{"compound": "monoclinic Zn4S2SeTe", "space_group": "Cm, monoclinic", "method": "M11", "calculated electronic band gap [eV]": 6.93}
{"compound": "InAsO4", "space_group": "Cmcm", "method": "HSE06 hybrid DFT", "calculated electronic band gap [eV]": 3.52}
{"compound": "CF5NS2", "space_group": "P-1", "system": "at 4 GPa", "method": "HSE06+D3(BJ)", "calculated electronic band gap [eV]": 4.41}
{"compound": "chalcopyrite cadmium tin diarsenide", "space_group": "I-42d, tetragonal", "system": "-0.8% biaxial strain in the (110) plane", "method": "HSE06 hybrid DFT", "calculated electronic band gap [eV]": 0.32, "lab value": "unstrained CdSnAs2 (chalcopyrite, I-42d): band gap 0.26 eV"}
{"compound": "monoclinic PtSnHfSe6", "space_group": "Cm, monoclinic", "method": "evGW@r2SCAN", "calculated electronic band gap [eV]": 1.63}
{"compound": "triclinic Zn3MgCd2Te6", "space_group": "P1, triclinic", "method": "DFT (PBEsol)", "calculated electronic band gap [eV]": 1.08}
{"compound": "tetragonal InAu2Pd", "space_group": "P4/mmm, tetragonal", "method": "HSE06 hybrid DFT", "calculated electronic band gap [eV]": 0.00}
{"compound": "Ti2VMoC4", "space_group": "P2/m", "method": "HSE06 hybrid DFT", "calculated electronic band gap [eV]": 0.00}
{"compound": "tetragonal CuW2Ta2", "space_group": "I4/mmm, tetragonal", "method": "HISS", "calculated electronic band gap [eV]": 0.00}
{"compound": "Si3Ge2Sn", "space_group": "P3m1", "method": "HSE12", "calculated electronic band gap [eV]": 0.58}
{"compound": "trigonal Zn7HgSe8", "space_group": "P3m1, trigonal", "method": "RS-DDH", "calculated electronic band gap [eV]": 1.39}
{"compound": "cubic Zr3HfO", "space_group": "Pm-3m, cubic", "method": "sX-LDA", "calculated electronic band gap [eV]": 0.00}
{"compound": "hcp Al", "space_group": "P63/mmc", "method": "HSE12s", "calculated electronic band gap [eV]": 0.00, "lab value": "Al (phase not stated): band gap 0 eV (a metal, no gap)"}
{"compound": "orthorhombic Al2PSbO8", "space_group": "Cmmm, orthorhombic", "method": "MGGAC", "calculated electronic band gap [eV]": 3.38}
{"compound": "trigonal Be3Hg3Se4Te2", "space_group": "P3m1, trigonal", "method": "r2SCANh", "calculated electronic band gap [eV]": 0.43}
{"compound": "monoclinic BiTaO4 (bismuth orthotantalate)", "space_group": "Cm, monoclinic", "method": "HSE06 hybrid DFT", "calculated electronic band gap [eV]": 4.24, "lab value": "BiTaO4 (phase not stated): band gap 2.7 eV"}
{"compound": "wurtzite BeS", "space_group": "P63mc", "method": "HSE06 hybrid DFT", "calculated electronic band gap [eV]": 4.66, "lab value": "BeS (F-43m): band gap 5.5 eV"}
{"compound": "Ta2V3Ni", "space_group": "R-3m", "method": "HSE06 hybrid DFT", "calculated electronic band gap [eV]": 0.00}
{"compound": "cubic AlPt3", "system": "+1.6% biaxial strain in the (110) plane, other dimensions held", "method": "HISS+SOC", "calculated electronic band gap [eV]": 0.00}
{"compound": "orthorhombic HfGe2 (hafnium digermanide)", "space_group": "Cmcm, orthorhombic", "system": "+1.5% biaxial strain in the (001) plane", "method": "HISS", "calculated electronic band gap [eV]": 0.00, "lab value": "unstrained HfGe2 (Cmcm): band gap 0 eV (a metal, no gap)"}
{"compound": "rhombohedral InNi2Ba2", "space_group": "R-3m, rhombohedral", "system": "at 4 GPa", "method": "PBEsol+DMFT", "calculated electronic band gap [eV]": 0.00}
{"compound": "monoclinic Al4Se3STe2", "space_group": "C2, monoclinic", "method": "HISS", "calculated electronic band gap [eV]": 2.19}
{"compound": "CsInS2", "space_group": "C2/c", "method": "evGW@r2SCAN", "calculated electronic band gap [eV]": 4.73}
{"compound": "KNaS", "space_group": "Pnma", "system": "on the lattice of KCuS", "method": "HSE06 hybrid DFT", "calculated electronic band gap [eV]": 2.74}